Simulation summary

With B2GP-PLYP-D3(BJ)//ωB97X-D3(BJ), we obtain for the gas-phase dissociative ionization e⁻ + MoF4Cl → MoF3Cl + F⁺ + 2 e⁻ (remark: not checked against measurements) a thermochemical threshold energy at 0 K of 21.26 eV.
Calculations on the gas-phase dissociative electron attachment e⁻ + MoOCl(OtBu) → MoOCl⁻ + OtBu with r2SCAN-D4//ωB97X-D3(BJ) (remark: not checked against measurements; a ground state's spin is unsure) yield a thermochemical threshold energy at 0 K of 2.91 eV.
With ωB97M-V//ωB97X-D3(BJ), we obtain for the gas-phase ion-pair formation e⁻ + Mg(vinyl)2 → Mg(vinyl)⁺ + C2H3⁻ + e⁻ (remark: not checked against measurements) a thermochemical threshold energy at 0 K of 9.06 eV.
With PBE0-D3(BJ)//ωB97X-D3(BJ), we obtain for dissociative electron capture by gaseous PCl4 to give PCl3 + Cl⁻ (remark: not checked against measurements) a thermochemical threshold energy at 0 K of -2.39 eV.